formula & case & functional & remark & log10 of the relative uptake rate on W(110) versus Si₃N₄ at 150 °C & log10 of the relative uptake rate on W(110) versus Si₃N₄ at 250 °C & log10 of the relative uptake rate on W(110) versus Si₃N₄ at 350 °C \\
\hline
bare W(110) vs. amorphous Si₃N₄ (4.3 nm⁻² NH₂, 4.3 nm⁻² NH) & initial uptake of HfCl4 after the inhibitor 1,3-diisopropylimidazol-2-ylidene (100 Pa; a full layer wherever it stays), precursor at 10 Pa & transition-state theory on r2SCAN+rVV10 (no better than guessing on published processes) & this method missed its lab check on sticking probabilities; first steps on ideal surfaces, not a film's selectivity; one patch of a glass that a learned potential made; the slab has a lower form; this approach missed its lab check on selectivity; uptake on Si3N4 may be too high; uptake on W(110) may be too high & 0.0 & 0.0 & 0.0 \\